First-principles data

Task: estimate the PBE result for a 2D sheet of LiBiCl4.
Answer: calculated band gap 2.90 eV

Task: estimate the PBE result for ordered K0.5Rb0.5HO (space group Amm2, orthorhombic) (under 6 GPa).
Answer: length of lattice vector a 3.857 Å, b-axis lattice constant 3.967 Å, lattice parameter c 10.76 Å, theoretical density 3.200 g/cc, average nearest-neighbor distance 1.514 Å and average distance from the Rb site to its 10 nearest neighbors 2.821 Å